DFT results

LDA (VWN) gives tetragonal ZrS [P4/nmm, #129] ((100) in-plane biaxial strain of -1%) an electronic density of states near the Fermi level (within about 0.2 eV) of 0.629 states/eV per atom and a Fermi velocity averaged over the Fermi surface of 5.173 10⁵ m/s.
PBE gives orthorhombic WNbCN [Pmma, #51] an electronic density of states near the Fermi level (within about 0.2 eV) of 0.234 states/eV per atom.
PBE predicts that monoclinic TiZr₄N₅ [C2/m, #12] ((001) in-plane biaxial strain of +1.5%) has an electronic density of states near the Fermi level (within about 0.2 eV) of 0.397 states/eV per atom, an E(ε) − E(0) of 7.917 meV/atom and a mean in-plane stress σ_∥ (positive = tensile) of 7.071 GPa.
PBE gives monoclinic Ni₄GeSi₃ [Pm, #6] an electronic density of states near the Fermi level (within about 0.2 eV) of 0.255 states/eV per atom.
PBE predicts that orthorhombic Ru₃WTi₂ [Cmmm, #65] (uniaxial [100] strain of -0.5%) has an electronic density of states near the Fermi level (within about 0.2 eV) of 1.015 states/eV per atom, an E(ε) − E(0) of 0.323 meV/atom and a uniaxial tensile stress (negative in compression) of -1.079 GPa.
r²SCAN gives HfTiCl6 [P312] (at 3 GPa) an electronic density of states near the Fermi level (within about 0.2 eV) of 0.691 states/eV per atom, a spin polarisation of the electronic states near the Fermi level of 100 % and a maximum local spin moment of 1.382 μB.
r2SCAN+SOC predicts that rhombohedral Si₅CGe₄ [R3m, #160] (ε_biax = +3% in the (0001) plane, all other strains zero) has an electronic density of states near the Fermi level (within about 0.2 eV) of 0.060 states/eV per atom.
WC gives cubic CuTi₃ [Pm3̄n, #223] (remark: doubtful: the average over energy may be far from the value at the Fermi level itself, and can even change the other way) an electronic density of states near the Fermi level (within about 0.2 eV) of 1.262 states/eV per atom.
r²SCAN predicts that Heusler Co2MnGa [Fm-3m] has an electronic density of states near the Fermi level (within about 0.2 eV) of 0.666 states/eV per atom, a Fermi velocity averaged over the Fermi surface of 2.263 10⁵ m/s, a spin polarisation of the electronic states near the Fermi level of 14.04 %, a Voigt–Reuss–Hill shear modulus of 101.8 GPa, a VRH Young's modulus of 259.6 GPa and an elastic stiffness constant C11 of 263.2 GPa.
PBEsol gives cubic PdMn [Pm3̄m, #221] (remark: not the ground state) an electronic density of states near the Fermi level (within about 0.2 eV) of 0.594 states/eV per atom, a Fermi velocity averaged over the Fermi surface of 5.680 10⁵ m/s and a maximum local spin moment of 3.720 μB. In experiments on PdMn (CuAuI type, P4/mmm), the ordered moment is 4.4 μB (for Mn, 298 K, neutron diffraction).
rVV10 predicts that trigonal W₃Se₄Te₂ [P3m1, #156] (with the lattice vectors of Pt₃Se₄Te₂) (remark: doubtful) has an electronic density of states near the Fermi level (within about 0.2 eV) of 0.807 states/eV per atom.
PBEsol+SOC predicts that hexagonal TlSe [P6₃/mmc, #194] ((0001) in-plane biaxial strain of +1%) has an electronic density of states near the Fermi level (within about 0.2 eV) of 0.520 states/eV per atom and a Fermi velocity averaged over the Fermi surface of 5.429 10⁵ m/s.
PBE predicts that trigonal TaHf₅C₄ [P3̄m1, #164] (with the lattice vectors of Hf₅VC₄) (remark: doubtful: the k-mesh, or the interpolation on it, may be too coarse) has an electronic density of states near the Fermi level (within about 0.2 eV) of 0.347 states/eV per atom.
PBEsol predicts that Mo6PtAl [Pm-3] (-0.8% biaxial strain in the (110) plane) (remark: doubtful) has an electronic density of states near the Fermi level (within about 0.2 eV) of 0.602 states/eV per atom.
rSCAN gives orthorhombic Sn₈AuPd [C222, #21] ((010) in-plane biaxial strain of -1.6%) an electronic density of states near the Fermi level (within about 0.2 eV) of 0.364 states/eV per atom and a mean in-plane stress σ_∥ (positive = tensile) of -1.293 GPa.
AM05 predicts that rhombohedral AlCd [R3̄m, #166] (with the lattice vectors of MgAl) has an electronic density of states near the Fermi level (within about 0.2 eV) of 0.341 states/eV per atom and a Fermi velocity averaged over the Fermi surface of 14.24 10⁵ m/s.